{"compound": "wurtzite GaN", "space_group": "P63mc", "system": "Al on Ga's site next to Mn on Ga's site, charge +1, spin 3/2, about C1 symmetry, nucleus: Ga with 4 N at 1.93 to 1.95 Å, 3.24 Å from the atom with the most spin", "method": "DD-PBE0 on HSE06 geometries", "⁶⁹Ga nuclear quadrupole coupling eQV_zz/h [MHz]": 7.88, "integrated spin magnetization in the atom's Voronoi volume [electrons]": 0.014}